Simulation summary

ZnO (zinc monoxide), Co-for-Zn substitution (Co_Zn), charge +1, spin 2, about Cs symmetry, nucleus: Zn with 4 O at 1.96 to 2.02 Å, 3.24 Å from the atom with the most spin; HSE06; quadrupole coupling eQVzz/h of ⁶⁷Zn: 10.9 MHz; field-gradient asymmetry η: 0.18; net spin on the atom (in its Voronoi cell): 0.005 electrons; net p spin on the atom (in its PAW sphere): 0.002 electrons; net d spin on the atom (in its PAW sphere): 0.003 electrons
InGaZnO4 (indium gallium zinc oxide) in No. 10, Fe-for-Ga substitution (Fe_Ga), Ga and Zn ordered in rows, charge +1, spin 2, about Cs symmetry, nucleus: Zn with 4 O at 1.97 to 2.00 Å, 3.33 Å from the atom with the most spin, mean of 2 alike; r2SCAN on HSE06 geometries (remark: the sign means little, as η is near 1); quadrupole coupling eQVzz/h of ⁶⁷Zn: 8.54 MHz